Computed values

We ran HSE on a H interstitial (Hᵢ) in rutile TiO₂ (charge 0, spin 1/2, about C1 symmetry, nucleus: Ti with 6 O at 1.97 to 2.12 Å, with the most spin) (remark: hardly checked against measurements for such a metal; much of the isotropic part may be the PAW potential's error; the orbital term is left out, and may be large) and found that its ⁴⁷Ti isotropic hyperfine coupling constant is 32.9 MHz.